Calculated properties

Task: estimate the DFT (r2SCAN) result for rhodium incorporated on the iridium sublattice in Zr₅Ir₃ (space group P6₃/mcm) (1/12 substitution).
Answer: DOS within ~0.4 eV of EF 0.822 states/eV per atom

Task: estimate the DFT (r2SCAN) result for a neutral N vacancy (site 3 of 4) in Ga3Al3N4P2 (space group P3m1) (36-atom cell).
Answer: DOS within ~0.4 eV of EF 0.111 states/eV per atom

Q: What does DFT (PBEsol) give for CuSn₂ (space group Fm-3m) (remark: doubtful)?
A: The DOS within ~0.4 eV of EF is 0.478 states/eV per atom.

Q: What does SG4 give for silver incorporated on the palladium sublattice in PdNi₃GeSi₃ (space group R3) (1/4 substitution)?
A: The DOS within ~0.4 eV of EF is 0.418 states/eV per atom.

Task: estimate the HISS result for TaWMo2Se8 (space group Imm2).
Answer: DOS within ~0.4 eV of EF 0.167 states/eV per atom

Q: What does DFT (r2SCAN) give for a neutral iridium antisite on the molybdenum site in MoIr₂Co (space group Cmcm) (32 atoms/cell)?
A: The DOS within ~0.4 eV of EF is 0.630 states/eV per atom, the degree of spin polarisation around EF is 13.43 %, the total spin moment ms of the cell is 13.94 Bohr magnetons and the maximum atom-resolved spin moment is 1.699 Bohr magnetons.

Task: estimate the DFT (r2SCAN) result for a neutral vacancy on the indium sublattice (site 5 of 5) in In₁₂GaSn₃ (space group P4/mmm) (32 atoms/cell).
Answer: DOS within ~0.4 eV of EF 0.480 states/eV per atom

Q: What does DFT (PBEsol) give for a neutral zinc antisite on the titanium site (site 2 of 2) in Ti₄ZnInO₂ (space group P-6m2) (32 atoms/cell)?
A: The DOS within ~0.4 eV of EF is 0.614 states/eV per atom.

Q: What does vdW-DF give for TiMoSe₂Te₂ (space group C2/m)?
A: The DOS within ~0.4 eV of EF is 0.691 states/eV per atom.

Q: What does hybrid DFT (HSE06) give for Sn substituting for In (site 1 of 3) in Ti6TaIn5 (space group Cmmm) (10% Sn)?
A: The DOS within ~0.4 eV of EF is 0.664 states/eV per atom.

Q: What does vdW-DF give for a neutral vacancy on the lanthanum sublattice (site 2 of 2) in La₃Rh₉P₂ (space group P-3m1) (28 atoms/cell)?
A: The DOS within ~0.4 eV of EF is 0.808 states/eV per atom.

Q: What does DFT (r2SCAN) give for a neutral Mg-on-Ag antisite (next to 6 Ag and 6 Ga) in MgAg5Ga6 (space group C2/m) (36-atom cell)?
A: The DOS within ~0.4 eV of EF is 0.321 states/eV per atom.